Crystal	Case	Theory	NQCC of ¹¹⁵In [MHz]	net spin within the atom's Voronoi cell [electrons]
c-indium oxide	Ag substitutional on In, charge +1, spin 1/2, on the In site with 6 O at a mean 2.18 Å, about Ci symmetry, nucleus: In with 6 O at 2.13 to 2.28 Å, 3.37 Å from the atom with the most spin, mean of 2 alike	DD-PBE0 on HSE06 geometries	173	-0.003